Computed values

- LuHBrI (space group P3m1): LDA (remark: doubtful: it includes the strain energy of another functional's geometry) energy relative to the P-3m1 order with 10% unlike pairs 0.053 meV/atom